Computed values

## KLiTaNbO6 (space group R3), 1 + 1 superlattice
HSE06@PBE results
calculated energy band gap: 4.6 eV